## Al5Ge in Cmmm, (100) slab
DFT (r2SCAN) results
E_surf: 0.8 J/m2

## BaGa(BO3)F2 in P63/m, (11-24) slab
DFT (r2SCAN) results
E_surf: 0.9 J/m2

## Ce2SbTe in P4/mmm, (100) surface
r2SCAN+rVV10 results
E_surf: 0.9 J/m2

## ZrTiIr in Imma, (101) slab
DFT (r2SCAN) results
E_surf: 2.4 J/m2

## CdHf2N3 in Pnma, (001) slab
DFT (r2SCAN) results
E_surf: 0.8 J/m2

## Na2SbBr5 in C2, (31-1) slab
r2SCAN+rVV10 results
E_surf: 0.2 J/m2

## CsSnSe3 in P-1, (11-1) slab
r2SCAN+rVV10 results
E_surf: 0.2 J/m2

## Sc2TcSi2 in P4/mbm, (201) slab
DFT (r2SCAN) results
E_surf: 1.9 J/m2

## Ca3MgSe4 in P4/mmm, (110) slab
r2SCAN+rVV10 results
E_surf: 0.5 J/m2

## Cu2ZnSiTe2Se2 in C2, (001) slab
r2SCAN+rVV10 results
E_surf: 0.6 J/m2

## GaGe2Bi in I-42d, (001) slab
r2SCAN+rVV10 results
E_surf: 0.7 J/m2

## RuBe2 in P63/mmc, (0001) surface
DFT (r2SCAN) results
E_surf: 2.4 J/m2